1. rocksalt LiI, -0.75% biaxial strain in the (001) plane: DFT (PBEsol) E_strained − E_unstrained 0.517 meV atom⁻¹, direction-averaged in-plane stress σ_ip (positive for tension) -0.380 GPa
2. Cu3SbTe4 [P-43m, cubic]: DFT (PBEsol) mass density 7.157 g/cm3, average nearest-neighbor distance ⟨d_NN⟩ 2.693 angstrom, cell length a 5.758 angstrom, ⟨d⟩ from the Sb site to its 10 NNs 2.896 angstrom
3. hexagonal HfB2, -2.4% uniaxial strain along [0001]: DFT (PBEsol) c-axis resistivity–mean free path product 25.48 10⁻¹⁶ Ω m², E_strained − E_unstrained 7.443 meV atom⁻¹, stress along the uniaxial loading direction (positive for tension) -10.31 GPa
4. cubic GaAs, at 2 GPa: DFT (PBEsol) Hill-averaged Poisson ratio 0.263, longitudinal sound velocity v_l (polycrystalline) 5.033 km/s, polycrystalline shear wave velocity 2.853 km/s, Debye temperature derived from elastic moduli 336.7 K [measured: GaAs (F-43m) at ambient pressure: longitudinal speed of sound 5.09 km/s (298 K), transverse speed of sound 3.35 km/s (single crystal, 300 K, piezoelectrically active shear mode), Debye temperature 345 K; GaAs (sphalerite, F-43m) at ambient pressure: Poisson's ratio 0.29]